Calculated properties

- bixbyite In$_2$O$_3$, S-for-O substitution, charge +3, spin 1/2, about C1 symmetry, nucleus: In with 5 O at 2.07 to 2.20 Å and 1 S at 2.61 Å, 2.61 Å from the atom with the most spin: r²SCAN on HSE06 geometries (remark: this charge is never the stable one) e²Qq/h of ¹¹⁵In 148 MHz, Voronoi spin population of the atom -0.004 electrons